Task: estimate the PW91 result for Co4NiSi10 [R-3m, #166].
Answer: electronic DOS in a window of about ±0.4 eV centered on the Fermi energy 0.271 states/eV per atom

Q: What does PBE+D3(BJ) give for GePbCSn [R3m, #160]?
A: The mean atomic volume is 24 A^3/atom.

Q: What does PBE give for a neutral antimony vacancy (3-fold site) in GeSb4Te4 [P-3m1, #164] (36-atom cell, from the pure elements) (remark: doubtful)?
A: The E_f is 1.5 eV.

Q: What does PBEsol give for a (010)-oriented alpha-PbF2 surface [Pnma, #62] (3.9 Å film)?
A: The EA is 2.3 eV.

Task: estimate the HSE06@PBE result for PtPdSe2S2 [P21/c, #14].
Answer: calculated smallest direct gap 1.511 eV

Q: What does PBEsol give for indium at a substitutional site in Si (1 in 54)?
A: The substitutional energy is 1.4 eV.

Q: What does PBEsol give for a neutral tin vacancy in SnGe6Si [P3m1, #156] (32-atom cell)?
A: The mean outward displacement of first-shell atoms from the defect site is -0.537 Å and the largest host-atom relaxation distance is 0.651 Å.

Task: estimate the PBE result for a neutral aluminum-on-ruthenium antisite defect in CsCl-type RuAl (32-atom cell, Al-rich) (remark: doubtful: it includes the strain energy of another functional's geometry).
Answer: E_f -1.0 eV

Q: What does PBEsol give for a neutral nitrogen vacancy in rock-salt HfN [Fm-3m, #225] (32-atom cell)?
A: The mean outward displacement of first-shell atoms from the defect site is 0.003 Å and the largest host-atom relaxation distance is 0.022 Å.

Q: What does r2SCAN give for a (110)-oriented NaCl-type CeS surface (16.1 Å film) (remark: doubtful)?
A: The electronic DOS in a window of about ±0.2 eV centered on the Fermi energy is 2.359 states/eV per atom.

Task: estimate the LDA result for a neutral Mo vacancy (site 3 of 5) in WMo7N8 [Cm] (32-atom cell).
Answer: electronic DOS in a window of about ±0.4 eV centered on the Fermi energy 0.452 states/eV per atom

Task: estimate the HSE06@PBE result for a (001)-oriented perovskite NaMgF3 surface [Pnma, #62] (8.0 Å film).
Answer: calculated band gap 8.0 eV

Q: What does PBE give for a (010)-oriented Nb2AsP surface [Imm2, #44] (3.4 Å film)?
A: The EA is 4.8 eV.

Q: What does PBEsol give for a (010)-oriented RbKCu2O4 surface [Amm2, #38] (4.7 Å film)?
A: The average distance from each atom to its closest neighbor is 2.005 Å, the film thickness t from the outermost nuclear positions is 3.136 Å and the minimum distance between any two atoms is 1.814 Å.

Task: estimate the PBEsol result for a (100)-oriented Zn3S2Se surface [Imm2, #44] (9.6 Å film).
Answer: average distance from each atom to its closest neighbor 2.301 Å, film thickness t from the outermost nuclear positions 8.221 Å and minimum distance between any two atoms 2.245 Å

Task: estimate the LDA result for a (111)-oriented cuprite-structure Ag2O surface (8.0 Å film).
Answer: surface energy σ 0.7 J/m²